Simulation summary

| formula | system | method | remark | net Ni deposition per ALD cycle at 100 °C [atoms/nm²] |
|---|---|---|---|---|
| Ni grown on Ni(111) by thermal ALD with Ni(CH2CHCH2)Cp as the precursor and O2 then CH3OH as sequential co-reactants | doses: 10 Pa for 2 s then 100 Pa for 10 s then 100 Pa for 10 s, with 5 s purges | a mean-field microkinetic model on optB88-vdW//rev-vdW-DF2 (worse than guessing on published processes) | this model missed its lab check; the model has no sink for the precursor's carbon, so any that stays limits growth; saturation is unsure, as dense layers rebuild the surface; no growth of Ni, with solid C favoured; that may be false, as this functional puts deposition too far uphill | 0.00 |